TaCl₅* + AlH₂* -> TaCl₄* + AlH₂Cl* on Al-terminated Al₃Ta (110) by rev-vdW-DF2 => TS Ta···Cl distance (bond cleavage) 3.04 Å, chlorine-aluminum distance in the activated complex (bond being formed) 2.43 Å, rigid-slab imaginary frequency at the first-order saddle point, given as a positive number 54 1/cm, Bader charge on the adsorbate in the transition state (net) -2.11 e, ZPE correction to the forward barrier 0.00 eV
splitting of adsorbed TaNCl₃ into adsorbed TaNCl₂ and one chlorine adatom on the nitrogen-terminated (101̄1) plane of epsilon-phase TaN by rev-vdW-DF2 => TS Ta···Cl distance (bond cleavage) 2.92 Å, rigid-slab imaginary frequency at the first-order saddle point, given as a positive number 27 1/cm, Bader charge on the adsorbate in the transition state (net) -1.04 e, ZPE correction to the forward barrier -0.01 eV
TaCl₅* + SiI₃* -> TaCl₄* + SiClI₃* on Si-terminated TaSi₂ (101̄2) by rev-vdW-DF2 (remark: further bonds break past the saddle) => TS Ta···Cl distance (bond cleavage) 3.14 Å, chlorine-silicon distance in the activated complex (bond being formed) 2.64 Å, rigid-slab imaginary frequency at the first-order saddle point, given as a positive number 147 1/cm, Bader charge on the adsorbate in the transition state (net) -1.39 e, ZPE correction to the forward barrier -0.01 eV